Computed values

PET-MAD-S 1.6 (machine-learned potential) predicts that a neutral Y-on-Al antisite defect in Y3PtAl3Si2 (space group P-62m) (relative to the pure elements, supercell of 27 atoms) has an E_f of 1.20 eV. PET-OMat-S (machine-learned potential) gives the neutral Ga vacancy (site 2 of 2) in Ga3Al4N7 (space group C2/m) (relative to the pure elements, supercell of 42 atoms) an E_f of 4.34 eV. SOGGA predicts that a neutral Hf-on-Sn antisite defect (site 1 of 2) in a sheet of HfNbSn2S8 (relative to the pure elements, supercell of 36 atoms) (remark: doubtful: it includes the strain energy of another functional's geometry) has an E_f of -3.12 eV. DFT-r2SCAN predicts that neutral interstitial Sr in Sr2MgAu3Al4 (space group P-4m2) (relative to the pure elements, supercell of 30 atoms) has an E_f of 2.73 eV.